Formula  Space group  Method  Remark  Energy of mixing from ScCoTe and LaCoTe in the F-43m structure [meV/atom]
LaScCo2Te2  P-4m2  DFT-r2SCAN  doubtful: it includes the strain energy of another functional's geometry  77.14